{"formula": "Sb3Ga3Se6Te2S", "case": "sheet", "xc": "PBEsol", "remark": "doubtful", "E_vac − E_VBM [eV]": 4.6}
{"formula": "RhCoSc", "sg": "#74", "xc": "PBE", "calculated bandgap energy [eV]": 0.0}
{"formula": "Sb4SSeTe4", "sg": "#12", "case": "freestanding sheet, 1L", "xc": "r²SCAN+D3(BJ)", "calculated smallest direct gap [eV]": 1.116}
{"formula": "(10-10)-oriented NbC surface", "sg": "#194", "case": "t_film = 5.4 Å", "xc": "PBE", "remark": "doubtful: it includes the strain energy of another functional's geometry", "surface formation energy [J/m2]": 2.4, "measured": "NbC (Fm-3m): mean surface energy 2.35 J/m²"}
{"formula": "(11-20)-oriented ZrSrO2 surface", "sg": "#160", "case": "t_film = 3.6 Å", "xc": "PBEsol", "vacuum work function [eV]": 2.4}
{"formula": "ordered Mg0.25Cd0.75", "case": "slab cut parallel to the (111) plane, thickness of about 10 Å, with substitution of the outermost Cd by In", "xc": "PBEsol", "remark": "doubtful", "density of states N(E) averaged over approximately EF ± 0.2 eV [states/eV per atom]": 0.358}
{"formula": "Zr2CSi", "sg": "#26", "case": "neutral H at an interstitial site, calculated in a cell of 32 atoms", "xc": "r2SCAN", "density of states N(E) averaged over approximately EF ± 0.4 eV [states/eV per atom]": 0.298}
{"formula": "(11-20)-oriented rhombohedral Al4C3 surface", "sg": "#166", "case": "t_film = 6.6 Å", "xc": "B3LYP", "electron affinity (EA) [eV]": 2.6}
{"formula": "VSSe", "sg": "#186", "xc": "PBE+D3(BJ)", "cell parameter a [angstrom]": 3.217, "unit-cell edge length c [angstrom]": 11.96, "mass per unit volume [g cm⁻³]": 5.020, "average nearest-neighbor distance [angstrom]": 2.388, "average layer-to-layer distance [angstrom]": 5.978}
{"formula": "VW3Si8", "sg": "Immm", "xc": "PBE", "cell parameter a [angstrom]": 4.535, "length of lattice vector b [angstrom]": 7.859, "unit-cell edge length c [angstrom]": 9.073, "mass per unit volume [g cm⁻³]": 8.496, "average nearest-neighbor distance [angstrom]": 2.586, "min. internuclear distance [angstrom]": 2.569}
{"formula": "CdI2-type HfSe2", "case": "freestanding sheet, 4-layer slab", "xc": "HSE06", "electron affinity (EA) [eV]": 4.9}
{"formula": "FePI", "sg": "Pmn21", "case": "neutral P vacancy, 24-atom cell", "xc": "PBEsol", "remark": "doubtful: the moment doesn't fit the electron count, so bands are partly filled on this k-mesh", "calculated gap between the highest occupied and lowest unoccupied levels [eV]": 0.000}